V4Cs2O9 (space group I-42d) | r²SCAN+U | pressure coefficient of the band gap dE_g/dP: -1.2 meV/GPa | calculated band gap volume deformation potential: 0.05 eV | calculated V(∂Eg^dir/∂V): 0.05 eV | logarithmic derivative of the magnetic moment with respect to volume: 0.11 | bulk modulus of elasticity: 41.7 GPa
NiSO4 (space group Cmcm) | r²SCAN+U | pressure coefficient of the band gap dE_g/dP: 28.8 meV/GPa | calculated band gap volume deformation potential: -2.52 eV | calculated V(∂Eg^dir/∂V): -2.30 eV | logarithmic derivative of the magnetic moment with respect to volume: 0.00 | bulk modulus of elasticity: 87.6 GPa
Bi2GaLiK2 (space group Ibam) | r²SCAN+rVV10 | pressure coefficient of the band gap dE_g/dP: -24.0 meV/GPa | calculated band gap volume deformation potential: 0.50 eV | calculated V(∂Eg^dir/∂V): 0.64 eV | bulk modulus of elasticity: 21.0 GPa
Cu3Sc3Sb4 (space group I-43d) | r2SCAN | pressure coefficient of the band gap dE_g/dP: 7.4 meV/GPa | calculated band gap volume deformation potential: -0.64 eV | calculated V(∂Eg^dir/∂V): -1.38 eV | bulk modulus of elasticity: 86.9 GPa
AlGa7P8 (space group F-43m) | r2SCAN | pressure coefficient of the band gap dE_g/dP: -17.8 meV/GPa | calculated band gap volume deformation potential: 1.56 eV | bulk modulus of elasticity: 88.0 GPa
Ni5Te2O12 (space group C2) | r²SCAN+U | pressure coefficient of the band gap dE_g/dP: 17.0 meV/GPa | calculated band gap volume deformation potential: -1.93 eV | calculated V(∂Eg^dir/∂V): -1.72 eV | logarithmic derivative of the magnetic moment with respect to volume: 0.11 | bulk modulus of elasticity: 114 GPa
C7H5NO5Sr (space group P-1) | r²SCAN+rVV10 | pressure coefficient of the band gap dE_g/dP: -23.0 meV/GPa | calculated band gap volume deformation potential: 0.77 eV | calculated V(∂Eg^dir/∂V): 0.78 eV | bulk modulus of elasticity: 33.6 GPa
GaLaF6 (space group Fm-3m) | r2SCAN | pressure coefficient of the band gap dE_g/dP: 113 meV/GPa | calculated band gap volume deformation potential: -9.57 eV | calculated V(∂Eg^dir/∂V): -9.57 eV | bulk modulus of elasticity: 84.7 GPa